Within r2SCAN ΔSCF, an In atom (with a share of the trapped electrons; neighbours O at 2.29, 2.41 and 2.50 Å; nearest metal Zn at 3.04 Å; 2.51 Å from the defect) at interstitial H (charge -1; as a hydroxyl; nearest metals In at 2.5 Å, In at 2.7 Å, Zn at 2.8 Å, In at 2.8 Å and In at 3.1 Å) in amorphous InGaZnO₄ with a low mass density of 5.24 g cm⁻³ (remark: not checked against measurements; a learned potential made the glass; metals trap two of the electrons, and in HSE06 such forms are almost never as stable as charge +1; includes a lasting rearrangement of the glass; without the cell's charged background, about 0.2 eV higher per unit of positive charge) is found to have an In 3d XPS binding energy shift vs. the mean over In atoms in the defect-free film of -0.32 eV.
Within r2SCAN+rVV10, initially bare α-quartz SiO2(0001), closed by siloxane bridges, after adsorbing 3.5 HCl per nm² (1.44 nm² cell) (remark: a rebuilt layer, which a real surface needn't reach) is found to have a q_Si from Bader analysis before modification, averaged over surface Si that will bond to 1 added Cl of 3.35 e, a final-state mean Bader charge of surface silicon bonded to 1 added Cl of 3.29 e, an avg. Si-O back bond length, surface before modification, intact bonds, surface Si with 1 added Cl of 1.605 angstrom and a dbb(Si–O), mean over intact back bonds, after modification, surface Si bonded to 1 added Cl of 1.614 angstrom.